Simulation summary

According to DFT (PBEsol), a neutral missing O atom (3-fold site) in AlLiSi2O6 (space group C222) (40 atoms per supercell, pure elements as reference) has a formation enthalpy of 5.88 eV.